DFT results

r²SCAN run on MgHf2O5 [Cmcm] finished: thermal-expansion term (dE_g/dT)_TE at room temperature = -0.09 meV/K, lattice expansion contribution to the zero-point renormalization of the band gap = -27 meV, thermal expansion (TE) correction to the static-lattice bandgap at room temperature = -42 meV
r²SCAN run on rocksalt strontium monoxide [Fm-3m] finished: thermal-expansion term (dE_g/dT)_TE at room temperature = 0.01 meV/K, lattice expansion contribution to the zero-point renormalization of the band gap = 2 meV, thermal expansion (TE) correction to the static-lattice bandgap at room temperature = 5 meV
r²SCAN run on m-zirconium(IV) oxide finished: electron-phonon contribution to the band gap temperature coefficient at room temperature (fixed lattice) = -0.44 meV/K, electron-phonon zero-point renormalization of the band gap (fixed lattice) = -488 meV, electron-phonon renormalization of the band gap at room temperature (fixed lattice) = -550 meV
r²SCAN run on chalcopyrite silver indium disulfide finished: electron-phonon contribution to the band gap temperature coefficient at room temperature (fixed lattice) = -0.05 meV/K, electron-phonon zero-point renormalization of the band gap (fixed lattice) = -61 meV, electron-phonon renormalization of the band gap at room temperature (fixed lattice) = -53 meV